Calculated properties

Formula; System; Method; Remark; Activation energy (Ea) relative to the adsorbed reactant state [eV]
dissociation of adsorbed SiH3N(CH3)2 into SiH2N(CH3)2* and H* on Si-terminated CoSi2(111) bearing 1.3 ⁱPr-amd per nm²; 1.49 nm² cell, iPr-amd: N,N'-diisopropylacetamidinate; optB88-vdW//rev-vdW-DF2; "the same calculation in rev-vdW-DF2 missed its lab check on clean surfaces' barriers; it may split as it lands"; 0.61
cleavage of CH3CH(CH2)CH3* into CH3C(CH2)CH3* and H* on the Al/Cu-terminated (101) surface of θ-phase CuAl2; -; optB88-vdW//rev-vdW-DF2; the same calculation in rev-vdW-DF2 missed its lab check; 1.07